Simulation summary

ZrTiO4 (Cm)
functional: SevenNet-l3i5 (machine-learned potential)
mixing enthalpy with respect to C2/m TiO2 and C2/m ZrO2: 27.77 meV/atom

O8TiZr3 (#8)
functional: SevenNet-l3i5 (machine-learned potential)
mixing enthalpy with respect to C2/m TiO2 and C2/m ZrO2: 8.569 meV/atom